Task: estimate the PBEsol result for the (10-12) surface of NiAs-type VP (P63/mmc).
Answer: work function φ 4.45 eV

Q: What does r2SCAN give for the (102) surface plane of tantalum digermanide (Pnma)?
A: The work function φ is 4.54 eV.

Task: estimate the r2SCAN result for the (301) surface plane of MoTi3V (P2_1/m).
Answer: work function φ 3.41 eV

Q: What does r2SCAN give for the (010) surface plane of FePtSb4 (P2_1/c)?
A: The work function φ is 4.81 eV.

Task: estimate the r2SCAN result for the (131) surface plane of HfIrZr (Fmmm).
Answer: work function φ 4.05 eV

Task: estimate the r2SCAN result for the (21-31) surface of AcIr3Ga2 (P6/mmm).
Answer: work function φ 3.99 eV

Task: estimate the r2SCAN result for the (010) surface of ZrTiIr (Pnma).
Answer: work function φ 4.05 eV

Task: estimate the r²SCAN+rVV10 result for the (210) surface plane of A15 triniobium aluminide.
Answer: work function φ 4.19 eV

Q: What does r2SCAN give for the (001) surface plane of CuIrLa (Imma)?
A: The work function φ is 2.97 eV.

Task: estimate the LDA result for the (010) surface of NaHgGe (P21/c).
Answer: work function φ 3.80 eV

Task: estimate the PBEsol result for the (101) surface plane of GeHfIr (Pnma).
Answer: work function φ 4.02 eV

Q: What does r²SCAN+rVV10 give for the (0001) surface plane of PbRh3S2Tl (R-3m)?
A: The work function φ is 4.77 eV.

Q: What does r2SCAN give for the (100) surface of Ca2MgCu2 (C2/c)?
A: The work function φ is 3.18 eV.

Q: What does r²SCAN+rVV10 give for the (130) surface of Nb3Ga (P42/n)?
A: The work function φ is 4.14 eV.

Q: What does r2SCAN give for the (10-11) surface plane of LaNiSb (P6_3/mmc) (nonmagnetic calculation)?
A: The work function φ is 3.17 eV.

Q: What does r2SCAN give for the (11-22) surface plane of Al3AuNb2 (P6_3/mmc)?
A: The work function φ is 4.34 eV.